{"formula": "w-BN", "case": "under uniaxial strain of +3% in the [11-20] direction", "xc": "DFT-PBEsol", "strain energy per atom [meV/atom]": 14.31, "applied uniaxial stress (σ > 0 for tension) [GPa]": 25.31}
{"formula": "Cd7S5Se2", "sg": "R3m", "xc": "PET-OMat-S+D3(BJ) (machine-learned potential)", "formation energy per atom [eV/atom]": -0.64}